Relaxed structures from a DFT study of a neutral S atom on Ge's site in H-covered Ge(001)-2×1

They can include metastable forms and reference structures, such as a clean host or a free molecule. Learned potentials proposed many of the starting structures, and made any amorphous part.

A slab (Ge111H24S), relaxed in r2SCAN+rVV10 with the first 32 atoms held:
136
Lattice="11.3144 0 0 0 11.3144 0 0 0 32.5" pbc="T T F"
H 3.415 0.586 6
H 9.072 0.586 6
H 5.071 2.242 6
H 10.728 2.242 6
H 0.586 3.415 6
H 6.244 3.415 6
H 2.242 5.071 6
H 7.899 5.071 6
H 3.415 6.244 6
H 9.072 6.244 6
H 5.071 7.899 6
H 10.728 7.899 6
H 0.586 9.072 6
H 6.244 9.072 6
H 2.242 10.728 6
H 7.899 10.728 6
Ge 4.243 1.414 7
Ge 9.9 1.414 7
Ge 1.414 4.243 7
Ge 7.072 4.243 7
Ge 4.243 7.072 7
Ge 9.9 7.072 7
Ge 1.414 9.9 7
Ge 7.072 9.9 7
Ge 0 0 8.414
Ge 5.657 0 8.414
Ge 2.829 2.829 8.414
Ge 8.486 2.829 8.414
Ge 0 5.657 8.414
Ge 5.657 5.657 8.414
Ge 2.829 8.486 8.414
Ge 8.486 8.486 8.414
Ge 1.414 1.415 9.818
Ge 7.071 1.414 9.825
Ge 4.243 4.243 9.821
Ge 9.9 4.243 9.819
Ge 1.414 7.072 9.825
Ge 7.071 7.071 9.818
Ge 4.243 9.9 9.819
Ge 9.9 9.9 9.823
Ge 2.828 0.001 11.227
Ge 0 2.828 11.227
Ge 5.655 2.831 11.235
Ge 2.831 5.655 11.236
Ge 8.485 5.658 11.227
Ge 5.658 8.486 11.227
Ge 11.313 8.488 11.238
Ge 8.487 11.313 11.238
Ge 4.238 1.412 12.643
Ge 9.906 1.418 12.645
Ge 1.411 4.238 12.643
Ge 7.074 4.248 12.643
Ge 4.247 7.075 12.643
Ge 9.894 7.068 12.645
Ge 1.417 9.906 12.645
Ge 7.068 9.894 12.645
Ge 0.007 0.008 14.064
Ge 2.818 2.818 14.06
Ge 8.493 2.836 14.053
Ge 5.667 5.668 14.06
Ge 11.306 5.65 14.053
Ge 2.836 8.494 14.053
Ge 8.478 8.478 14.064
Ge 5.65 11.307 14.053
Ge 7.079 1.407 15.444
Ge 4.243 4.243 15.445
Ge 1.407 7.079 15.444
Ge 1.413 1.414 15.505
Ge 9.899 4.243 15.487
Ge 7.072 7.073 15.505
Ge 4.242 9.9 15.487
Ge 9.9 9.9 15.457
Ge 5.662 2.823 16.838
Ge 2.823 5.663 16.838
Ge 11.303 2.826 16.921
Ge 8.496 5.66 16.922
Ge 5.659 8.497 16.921
Ge 11.312 8.487 16.866
Ge 2.825 11.304 16.921
Ge 8.487 11.313 16.866
Ge 4.288 1.419 18.282
Ge 9.876 1.387 18.319
Ge 7.067 4.198 18.282
Ge 1.418 4.288 18.281
Ge 4.197 7.068 18.281
Ge 9.923 7.099 18.318
Ge 1.387 9.877 18.318
Ge 7.098 9.924 18.319
Ge 2.829 2.83 19.629
Ge 5.656 5.657 19.629
Ge 5.693 0.035 19.735
Ge 8.451 2.792 19.736
Ge 0.034 5.694 19.735
Ge 2.792 8.452 19.735
Ge 8.511 8.511 19.74
Ge 11.289 11.289 19.74
Ge 9.9 4.243 21.043
Ge 4.243 9.9 21.043
Ge 1.433 1.433 21.056
S 4.243 4.243 21.137
Ge 7.053 7.053 21.056
Ge 7.056 1.429 21.257
Ge 1.428 7.057 21.256
Ge 9.9 9.9 21.258
Ge 2.842 0.003 22.423
Ge 0.003 2.841 22.423
Ge 8.482 5.644 22.423
Ge 5.644 8.482 22.423
Ge 8.476 0.009 22.707
Ge 0.009 8.476 22.706
Ge 5.67 2.815 22.773
Ge 2.815 5.67 22.77
Ge 4.151 1.319 24.02
Ge 9.982 1.505 23.981
Ge 1.32 4.15 24.018
Ge 7.166 4.334 24.02
Ge 9.818 6.98 23.981
Ge 4.335 7.165 24.018
Ge 6.98 9.818 23.982
Ge 1.506 9.981 23.981
Ge 0.52 0.519 25.24
Ge 7.966 7.965 25.24
Ge 2.279 2.279 25.271
Ge 9.027 3.355 25.275
Ge 10.775 5.13 25.274
Ge 6.206 6.206 25.27
Ge 3.355 9.024 25.274
Ge 5.13 10.772 25.275
H 0.13 0.13 26.676
H 2.653 2.654 26.715
H 8.642 2.935 26.706
H 11.161 5.551 26.704
H 5.831 5.832 26.714
H 8.355 8.355 26.676
H 2.934 8.638 26.704
H 5.55 11.158 26.706

A slab (Ge111H24S), relaxed in r2SCAN+rVV10 with the first 32 atoms held:
136
Lattice="11.3144 0 0 0 11.3144 0 0 0 32.5" pbc="T T F"
H 3.415 0.586 6
H 9.072 0.586 6
H 5.071 2.242 6
H 10.728 2.242 6
H 0.586 3.415 6
H 6.244 3.415 6
H 2.242 5.071 6
H 7.899 5.071 6
H 3.415 6.244 6
H 9.072 6.244 6
H 5.071 7.899 6
H 10.728 7.899 6
H 0.586 9.072 6
H 6.244 9.072 6
H 2.242 10.728 6
H 7.899 10.728 6
Ge 4.243 1.414 7
Ge 9.9 1.414 7
Ge 1.414 4.243 7
Ge 7.072 4.243 7
Ge 4.243 7.072 7
Ge 9.9 7.072 7
Ge 1.414 9.9 7
Ge 7.072 9.9 7
Ge 0 0 8.414
Ge 5.657 0 8.414
Ge 2.829 2.829 8.414
Ge 8.486 2.829 8.414
Ge 0 5.657 8.414
Ge 5.657 5.657 8.414
Ge 2.829 8.486 8.414
Ge 8.486 8.486 8.414
Ge 1.416 1.413 9.818
Ge 7.071 1.415 9.826
Ge 4.239 4.247 9.823
Ge 9.901 4.241 9.818
Ge 1.414 7.071 9.825
Ge 7.072 7.069 9.818
Ge 4.244 9.899 9.818
Ge 9.9 9.9 9.824
Ge 2.831 0 11.226
Ge 0.002 2.826 11.226
Ge 5.652 2.833 11.232
Ge 2.826 5.659 11.243
Ge 8.486 5.655 11.226
Ge 0 8.486 11.236
Ge 5.66 8.484 11.226
Ge 8.487 11.313 11.241
Ge 4.239 1.415 12.641
Ge 9.91 1.416 12.646
Ge 1.406 4.236 12.647
Ge 7.071 4.247 12.641
Ge 4.25 7.079 12.647
Ge 9.894 7.067 12.641
Ge 1.419 9.906 12.641
Ge 7.069 9.89 12.646
Ge 5.657 0.001 14.048
Ge 8.485 2.829 14.048
Ge 0.01 0.001 14.063
Ge 2.818 2.817 14.06
Ge 11.298 5.648 14.056
Ge 5.668 5.668 14.06
Ge 2.838 8.502 14.056
Ge 8.485 8.475 14.063
Ge 4.252 4.234 15.443
Ge 1.413 7.073 15.434
Ge 1.408 1.415 15.501
Ge 7.097 1.389 15.454
Ge 9.871 4.245 15.482
Ge 7.071 7.077 15.501
Ge 4.241 9.929 15.482
Ge 9.909 9.891 15.459
Ge 5.675 2.81 16.833
Ge 2.83 5.656 16.826
Ge 2.828 0.01 16.936
Ge 11.264 2.813 16.896
Ge 8.475 5.657 16.936
Ge 0.011 8.475 16.859
Ge 5.672 8.536 16.897
Ge 8.507 11.293 16.886
Ge 1.374 4.287 18.226
Ge 4.199 7.111 18.226
Ge 4.329 1.418 18.31
Ge 9.876 1.381 18.345
Ge 7.067 4.157 18.31
Ge 9.93 7.09 18.309
Ge 1.396 9.87 18.309
Ge 7.104 9.924 18.345
Ge 2.784 2.845 19.569
Ge 5.64 5.702 19.57
Ge 0.025 5.668 19.72
Ge 2.818 8.461 19.72
Ge 8.524 8.48 19.747
Ge 0.006 11.276 19.747
Ge 5.742 0.053 19.794
Ge 8.433 2.744 19.794
S 4.05 4.434 20.806
Ge 9.931 4.192 21.048
Ge 4.294 9.869 21.048
Ge 1.518 1.373 21.09
Ge 7.112 6.968 21.09
Ge 1.435 7.051 21.195
Ge 9.908 9.892 21.267
Ge 7.015 1.471 21.395
Ge 0.044 2.762 22.401
Ge 5.724 8.442 22.401
Ge 8.517 5.526 22.491
Ge 2.96 11.283 22.491
Ge 2.879 5.607 22.6
Ge 0.033 8.453 22.67
Ge 8.487 11.313 22.739
Ge 5.577 2.909 22.895
Ge 1.492 4.01 23.91
Ge 4.476 6.993 23.91
Ge 10.067 1.446 24.011
Ge 9.908 6.917 23.955
Ge 7.04 9.734 24.011
Ge 1.569 9.892 23.955
Ge 4.335 1.175 24.156
Ge 7.311 4.151 24.156
Ge 0.604 0.426 25.236
Ge 11.039 5.127 25.194
Ge 8.06 7.882 25.236
Ge 3.359 8.761 25.195
Ge 2.39 2.156 25.269
Ge 9.293 3.357 25.348
Ge 6.33 6.095 25.269
Ge 5.129 10.507 25.348
H 0.19 5.588 26.587
H 2.898 8.295 26.587
H 0.196 0.044 26.67
H 2.629 2.645 26.709
H 5.842 5.857 26.709
H 8.441 8.29 26.67
H 9.034 2.955 26.812
H 5.531 10.766 26.812

A slab (Ge111H24S), relaxed in r2SCAN+rVV10 with the first 32 atoms held:
136
Lattice="11.3144 0 0 0 11.3144 0 0 0 32.5" pbc="T T F"
H 3.415 0.586 6
H 9.072 0.586 6
H 5.071 2.242 6
H 10.728 2.242 6
H 0.586 3.415 6
H 6.244 3.415 6
H 2.242 5.071 6
H 7.899 5.071 6
H 3.415 6.244 6
H 9.072 6.244 6
H 5.071 7.899 6
H 10.728 7.899 6
H 0.586 9.072 6
H 6.244 9.072 6
H 2.242 10.728 6
H 7.899 10.728 6
Ge 4.243 1.414 7
Ge 9.9 1.414 7
Ge 1.414 4.243 7
Ge 7.072 4.243 7
Ge 4.243 7.072 7
Ge 9.9 7.072 7
Ge 1.414 9.9 7
Ge 7.072 9.9 7
Ge 0 0 8.414
Ge 5.657 0 8.414
Ge 2.829 2.829 8.414
Ge 8.486 2.829 8.414
Ge 0 5.657 8.414
Ge 5.657 5.657 8.414
Ge 2.829 8.486 8.414
Ge 8.486 8.486 8.414
Ge 1.414 1.414 9.818
Ge 7.071 1.414 9.825
Ge 4.242 4.243 9.826
Ge 9.901 4.242 9.818
Ge 1.414 7.072 9.825
Ge 7.071 7.072 9.816
Ge 4.242 9.901 9.818
Ge 9.9 9.901 9.826
Ge 2.828 0.001 11.227
Ge 8.486 0.002 11.239
Ge 0.001 2.828 11.227
Ge 5.656 2.827 11.239
Ge 2.827 5.657 11.239
Ge 8.486 5.657 11.223
Ge 0.001 8.487 11.239
Ge 5.657 8.486 11.223
Ge 4.238 1.407 12.648
Ge 9.904 1.422 12.647
Ge 1.407 4.239 12.647
Ge 7.079 4.246 12.643
Ge 4.246 7.08 12.642
Ge 9.897 7.064 12.643
Ge 1.421 9.905 12.648
Ge 7.063 9.897 12.642
Ge 0.006 0.007 14.058
Ge 2.822 2.823 14.058
Ge 8.492 2.837 14.063
Ge 5.665 5.665 14.05
Ge 11.307 5.651 14.063
Ge 2.837 8.493 14.063
Ge 8.478 8.479 14.05
Ge 5.65 11.307 14.063
Ge 4.246 4.248 15.446
Ge 9.895 9.897 15.446
Ge 1.414 1.415 15.493
Ge 7.071 1.414 15.456
Ge 9.897 4.246 15.499
Ge 1.415 7.072 15.455
Ge 7.071 7.072 15.486
Ge 4.245 9.898 15.5
Ge 2.828 0.001 16.918
Ge -0.001 2.83 16.918
Ge 5.657 2.842 16.854
Ge 2.842 5.659 16.855
Ge 8.478 5.666 16.921
Ge 5.665 8.478 16.922
Ge 11.302 8.487 16.853
Ge 8.485 11.301 16.855
Ge 9.877 1.38 18.291
Ge 4.265 1.45 18.292
Ge 7.048 4.226 18.311
Ge 1.449 4.267 18.291
Ge 4.227 7.05 18.315
Ge 9.917 7.095 18.311
Ge 1.379 9.878 18.291
Ge 7.093 9.916 18.315
Ge 5.691 0.05 19.701
Ge 8.449 2.78 19.699
Ge 2.856 2.858 19.708
Ge 5.556 5.553 19.725
Ge 0.049 5.694 19.7
Ge 2.779 8.452 19.701
Ge 8.59 8.587 19.725
Ge 11.285 11.287 19.708
Ge 1.412 1.417 21.02
Ge 9.923 4.22 20.98
S 7.072 7.071 21.032
Ge 4.215 9.929 20.983
Ge 7.069 1.416 21.223
Ge 1.413 7.074 21.223
Ge 4.208 4.213 21.256
Ge 9.931 9.935 21.256
Ge 2.822 0.006 22.394
Ge 0 2.829 22.392
Ge 8.532 5.611 22.36
Ge 5.605 8.538 22.366
Ge 8.487 0.02 22.685
Ge 5.65 2.812 22.684
Ge 2.809 5.656 22.685
Ge 0.016 8.493 22.684
Ge 7.144 4.337 23.927
Ge 9.806 6.999 23.927
Ge 4.329 7.152 23.933
Ge 6.991 9.814 23.933
Ge 4.153 1.321 23.971
Ge 9.983 1.514 23.968
Ge 1.315 4.16 23.968
Ge 1.507 9.99 23.97
Ge 0.529 0.537 25.227
Ge 2.291 2.299 25.227
Ge 9.004 3.381 25.21
Ge 10.762 5.139 25.21
Ge 6.191 6.196 25.192
Ge 7.947 7.952 25.191
Ge 3.373 9.012 25.217
Ge 5.131 10.77 25.217
H 8.588 3.018 26.648
H 11.125 5.555 26.648
H 5.804 5.801 26.626
H 8.342 8.339 26.626
H 0.148 0.156 26.668
H 2.672 2.681 26.668
H 3.004 8.601 26.655
H 5.541 11.138 26.655

A slab (Ge111H24S), relaxed in r2SCAN+rVV10 with the first 32 atoms held:
136
Lattice="11.3144 0 0 0 11.3144 0 0 0 32.5" pbc="T T F"
H 3.415 0.586 6
H 9.072 0.586 6
H 5.071 2.242 6
H 10.728 2.242 6
H 0.586 3.415 6
H 6.244 3.415 6
H 2.242 5.071 6
H 7.899 5.071 6
H 3.415 6.244 6
H 9.072 6.244 6
H 5.071 7.899 6
H 10.728 7.899 6
H 0.586 9.072 6
H 6.244 9.072 6
H 2.242 10.728 6
H 7.899 10.728 6
Ge 4.243 1.414 7
Ge 9.9 1.414 7
Ge 1.414 4.243 7
Ge 7.072 4.243 7
Ge 4.243 7.072 7
Ge 9.9 7.072 7
Ge 1.414 9.9 7
Ge 7.072 9.9 7
Ge 0 0 8.414
Ge 5.657 0 8.414
Ge 2.829 2.829 8.414
Ge 8.486 2.829 8.414
Ge 0 5.657 8.414
Ge 5.657 5.657 8.414
Ge 2.829 8.486 8.414
Ge 8.486 8.486 8.414
Ge 1.413 1.414 9.82
Ge 7.071 1.416 9.823
Ge 4.245 4.243 9.822
Ge 9.902 4.24 9.82
Ge 1.415 7.071 9.825
Ge 7.068 7.074 9.82
Ge 4.242 9.9 9.82
Ge 9.899 9.901 9.825
Ge 8.484 0.004 11.234
Ge 0.004 2.828 11.232
Ge 5.651 2.823 11.24
Ge 2.833 5.656 11.234
Ge 8.482 5.654 11.224
Ge 5.656 8.49 11.232
Ge 11.309 8.482 11.238
Ge 2.825 11.312 11.23
Ge 9.903 1.417 12.647
Ge 1.423 4.237 12.643
Ge 7.071 4.244 12.642
Ge 4.244 7.076 12.648
Ge 9.889 7.061 12.643
Ge 1.413 9.9 12.648
Ge 7.064 9.909 12.644
Ge 4.233 1.407 12.653
Ge 11.307 5.643 14.044
Ge 8.468 8.478 14.046
Ge 0.001 0.002 14.063
Ge 2.825 2.815 14.074
Ge 8.49 2.838 14.058
Ge 5.665 5.663 14.058
Ge 2.829 8.489 14.064
Ge 5.641 11.312 14.073
Ge 1.396 7.066 15.446
Ge 9.89 9.885 15.445
Ge 1.409 1.406 15.503
Ge 7.079 1.417 15.465
Ge 9.905 4.24 15.482
Ge 4.243 4.254 15.467
Ge 7.067 7.076 15.485
Ge 4.232 9.897 15.504
Ge 5.6 2.774 16.865
Ge 11.295 2.815 16.919
Ge 2.793 5.643 16.855
Ge 8.519 5.69 16.874
Ge 5.64 8.468 16.921
Ge 11.299 8.476 16.853
Ge 2.813 11.303 16.931
Ge 8.466 11.283 16.854
Ge 4.236 1.416 18.345
Ge 9.852 1.361 18.289
Ge 1.41 4.25 18.307
S 6.991 4.171 18.343
Ge 4.18 7.032 18.293
Ge 9.914 7.093 18.308
Ge 1.365 9.861 18.308
Ge 7.071 9.904 18.307
Ge 2.812 2.839 19.734
Ge 0.001 5.668 19.721
Ge 2.753 8.419 19.724
Ge 8.486 8.493 19.721
Ge 11.236 11.25 19.724
Ge 5.658 11.306 19.733
Ge 8.44 2.691 19.761
Ge 5.502 5.622 19.77
Ge 1.362 1.383 21.037
Ge 9.848 4.222 21.022
Ge 7.037 7.031 21.024
Ge 4.2 9.86 21.038
Ge 1.377 7.039 21.243
Ge 9.856 9.873 21.243
Ge 7.018 1.366 21.258
Ge 4.177 4.202 21.265
Ge 11.258 2.8 22.402
Ge 8.434 5.618 22.408
Ge 5.615 8.443 22.403
Ge 2.782 11.28 22.401
Ge 5.609 2.793 22.706
Ge 2.773 5.625 22.715
Ge 11.267 8.45 22.695
Ge 8.442 11.274 22.71
Ge 4.106 1.291 23.976
Ge 9.937 1.469 23.973
Ge 1.268 4.126 23.986
Ge 7.106 4.291 23.98
Ge 9.764 6.948 23.973
Ge 4.284 7.123 23.976
Ge 6.941 9.772 23.984
Ge 1.452 9.951 23.97
Ge 0.485 0.498 25.229
Ge 2.244 2.26 25.234
Ge 8.963 3.321 25.243
Ge 10.719 5.087 25.245
Ge 6.139 6.151 25.242
Ge 7.904 7.908 25.242
Ge 3.314 8.986 25.232
Ge 5.075 10.745 25.236
H 0.097 0.114 26.667
H 2.626 2.634 26.677
H 8.573 2.929 26.679
H 11.09 5.477 26.686
H 5.754 5.763 26.68
H 8.295 8.28 26.683
H 2.928 8.598 26.67
H 5.449 11.128 26.679

A slab (Ge111H24S), relaxed in r2SCAN+rVV10 with the first 32 atoms held:
136
Lattice="11.3144 0 0 0 11.3144 0 0 0 32.5" pbc="T T F"
H 3.415 0.586 6
H 9.072 0.586 6
H 5.071 2.242 6
H 10.728 2.242 6
H 0.586 3.415 6
H 6.244 3.415 6
H 2.242 5.071 6
H 7.899 5.071 6
H 3.415 6.244 6
H 9.072 6.244 6
H 5.071 7.899 6
H 10.728 7.899 6
H 0.586 9.072 6
H 6.244 9.072 6
H 2.242 10.728 6
H 7.899 10.728 6
Ge 4.243 1.414 7
Ge 9.9 1.414 7
Ge 1.414 4.243 7
Ge 7.072 4.243 7
Ge 4.243 7.072 7
Ge 9.9 7.072 7
Ge 1.414 9.9 7
Ge 7.072 9.9 7
Ge 0 0 8.414
Ge 5.657 0 8.414
Ge 2.829 2.829 8.414
Ge 8.486 2.829 8.414
Ge 0 5.657 8.414
Ge 5.657 5.657 8.414
Ge 2.829 8.486 8.414
Ge 8.486 8.486 8.414
Ge 1.415 1.415 9.82
Ge 7.076 1.411 9.823
Ge 4.245 4.244 9.823
Ge 9.896 4.244 9.822
Ge 1.411 7.076 9.823
Ge 7.071 7.07 9.819
Ge 4.243 9.896 9.821
Ge 9.901 9.9 9.828
Ge 8.49 0.005 11.245
Ge 5.65 2.819 11.233
Ge 11.311 2.83 11.227
Ge 2.819 5.649 11.233
Ge 8.486 5.668 11.236
Ge 0.005 8.49 11.245
Ge 5.67 8.486 11.236
Ge 2.829 11.31 11.228
Ge 4.242 1.401 12.647
Ge 1.402 4.242 12.647
Ge 7.118 4.187 12.619
Ge 4.188 7.118 12.617
Ge 9.91 1.425 12.651
Ge 9.902 7.073 12.656
Ge 1.424 9.911 12.652
Ge 7.074 9.902 12.656
Ge 2.827 2.827 14.045
Ge 0.025 0.025 14.066
Ge 5.661 0.001 14.068
Ge 8.515 2.839 14.085
Ge 0.002 5.66 14.069
S 5.664 5.664 14.052
Ge 2.84 8.514 14.084
Ge 8.498 8.497 14.07
Ge 1.432 1.432 15.51
Ge 7.088 1.417 15.459
Ge 4.22 4.219 15.471
Ge 9.918 4.259 15.514
Ge 1.418 7.088 15.459
Ge 4.259 9.918 15.513
Ge 9.92 9.919 15.46
Ge 7.138 7.137 15.568
Ge 2.849 0.024 16.935
Ge 8.509 0.014 16.866
Ge 0.025 2.848 16.935
Ge 5.697 2.854 16.857
Ge 2.855 5.697 16.857
Ge 0.015 8.509 16.866
Ge 8.516 5.671 16.952
Ge 5.672 8.516 16.952
Ge 9.895 1.409 18.314
Ge 4.292 1.47 18.306
Ge 7.068 4.241 18.325
Ge 1.471 4.291 18.306
Ge 4.241 7.068 18.324
Ge 9.955 7.12 18.322
Ge 1.41 9.895 18.314
Ge 7.121 9.954 18.322
Ge 5.72 0.073 19.733
Ge 8.477 2.816 19.734
Ge 2.89 2.89 19.725
Ge 5.644 5.643 19.738
Ge 0.073 5.72 19.733
Ge 2.816 8.477 19.734
Ge 8.545 8.544 19.728
Ge 11.302 11.302 19.729
Ge 1.44 1.439 21.034
Ge 9.931 4.27 21.035
Ge 7.097 7.096 21.039
Ge 4.27 9.93 21.035
Ge 9.924 9.923 21.246
Ge 7.096 1.445 21.254
Ge 4.265 4.264 21.251
Ge 1.445 7.095 21.254
Ge 2.855 0.027 22.406
Ge 0.027 2.854 22.406
Ge 8.514 5.682 22.407
Ge 5.683 8.513 22.407
Ge 8.513 0.028 22.702
Ge 5.685 2.858 22.71
Ge 2.859 5.684 22.71
Ge 0.028 8.512 22.702
Ge 4.181 1.354 23.978
Ge 10.016 1.526 23.976
Ge 1.355 4.18 23.978
Ge 7.185 4.361 23.982
Ge 9.841 7.012 23.975
Ge 4.362 7.184 23.982
Ge 7.013 9.841 23.975
Ge 1.527 10.015 23.977
Ge 0.561 0.56 25.239
Ge 2.321 2.32 25.24
Ge 9.047 3.388 25.235
Ge 10.808 5.15 25.235
Ge 6.227 6.226 25.245
Ge 7.985 7.984 25.238
Ge 3.389 9.046 25.235
Ge 5.151 10.808 25.235
H 0.177 0.176 26.679
H 2.705 2.704 26.679
H 8.669 3.004 26.676
H 11.191 5.532 26.675
H 5.842 5.841 26.683
H 8.373 8.372 26.676
H 3.005 8.668 26.676
H 5.533 11.19 26.675

A slab (Ge111H23S, net moment 1 μB), relaxed in r2SCAN+rVV10 with the first 32 atoms held:
135
Lattice="11.3144 0 0 0 11.3144 0 0 0 32.5" pbc="T T F"
H 3.415 0.586 6
H 9.072 0.586 6
H 5.071 2.242 6
H 10.728 2.242 6
H 0.586 3.415 6
H 6.244 3.415 6
H 2.242 5.071 6
H 7.899 5.071 6
H 3.415 6.244 6
H 9.072 6.244 6
H 5.071 7.899 6
H 10.728 7.899 6
H 0.586 9.072 6
H 6.244 9.072 6
H 2.242 10.728 6
H 7.899 10.728 6
Ge 4.243 1.414 7
Ge 9.9 1.414 7
Ge 1.414 4.243 7
Ge 7.072 4.243 7
Ge 4.243 7.072 7
Ge 9.9 7.072 7
Ge 1.414 9.9 7
Ge 7.072 9.9 7
Ge 0 0 8.414
Ge 5.657 0 8.414
Ge 2.829 2.829 8.414
Ge 8.486 2.829 8.414
Ge 0 5.657 8.414
Ge 5.657 5.657 8.414
Ge 2.829 8.486 8.414
Ge 8.486 8.486 8.414
Ge 1.414 1.414 9.818
Ge 7.071 1.414 9.824
Ge 4.243 4.243 9.824
Ge 9.9 4.243 9.818
Ge 1.414 7.071 9.824
Ge 7.072 7.072 9.818
Ge 4.243 9.901 9.818
Ge 9.9 9.9 9.825
Ge 2.829 0 11.227
Ge 8.486 0 11.239
Ge 0 2.829 11.227
Ge 5.657 2.828 11.238
Ge 2.828 5.657 11.238
Ge 8.486 5.657 11.226
Ge 0 8.486 11.239
Ge 5.657 8.487 11.226
Ge 4.238 1.41 12.645
Ge 9.905 1.419 12.645
Ge 1.41 4.238 12.645
Ge 7.077 4.248 12.643
Ge 4.248 7.077 12.643
Ge 9.895 7.066 12.645
Ge 1.419 9.905 12.645
Ge 7.066 9.895 12.645
Ge 0.008 0.008 14.057
Ge 2.821 2.821 14.06
Ge 8.493 2.838 14.057
Ge 11.307 5.649 14.059
Ge 5.667 5.667 14.054
Ge 2.838 8.493 14.057
Ge 8.478 8.478 14.058
Ge 5.65 11.307 14.059
Ge 7.072 1.416 15.447
Ge 4.246 4.246 15.444
Ge 1.416 7.072 15.447
Ge 9.9 9.9 15.446
Ge 1.413 1.413 15.497
Ge 9.9 4.243 15.496
Ge 7.072 7.071 15.497
Ge 4.243 9.9 15.496
Ge 8.487 0.001 16.85
Ge 0.001 8.486 16.85
Ge 5.656 2.831 16.85
Ge 11.313 2.829 16.921
Ge 2.831 5.656 16.85
Ge 8.488 5.658 16.922
Ge 5.658 8.488 16.922
Ge 2.829 11.313 16.921
Ge 4.266 1.442 18.297
Ge 9.875 1.386 18.301
Ge 7.048 4.216 18.299
Ge 1.442 4.266 18.297
Ge 4.216 7.048 18.299
Ge 9.933 7.096 18.3
Ge 1.386 9.875 18.301
Ge 7.096 9.933 18.3
Ge 5.696 0.051 19.715
Ge 8.451 2.79 19.717
Ge 2.855 2.855 19.713
Ge 5.621 5.621 19.709
Ge 0.051 5.696 19.715
Ge 2.79 8.451 19.717
Ge 8.531 8.531 19.703
Ge 11.283 11.283 19.72
Ge 1.413 1.412 21.042
Ge 9.921 4.229 21.01
Ge 7.079 7.079 21.001
Ge 4.229 9.92 21.01
Ge 4.237 4.237 21.216
Ge 1.427 7.072 21.25
Ge 9.903 9.903 21.232
Ge 7.073 1.427 21.25
Ge 11.311 2.826 22.415
Ge 8.51 5.668 22.353
Ge 5.668 8.509 22.354
Ge 2.827 11.311 22.415
Ge 8.496 0.005 22.696
Ge 5.626 2.837 22.703
Ge 2.837 5.626 22.703
Ge 0.005 8.496 22.696
Ge 7.183 4.367 23.924
Ge 4.367 7.183 23.925
Ge 4.143 1.327 23.992
Ge 9.974 1.512 23.991
Ge 1.327 4.143 23.992
Ge 9.83 6.95 23.951
Ge 6.95 9.829 23.951
Ge 1.512 9.974 23.991
Ge 7.914 7.914 25.139
S 6.231 6.229 25.154
Ge 0.531 0.531 25.25
Ge 2.288 2.287 25.263
Ge 9.009 3.394 25.257
Ge 10.789 5.121 25.257
Ge 3.394 9.009 25.257
Ge 5.121 10.789 25.257
H 0.148 0.148 26.692
H 2.681 2.681 26.697
H 8.598 3.016 26.689
H 11.164 5.55 26.685
H 8.092 8.091 26.657
H 3.016 8.598 26.69
H 5.55 11.163 26.685
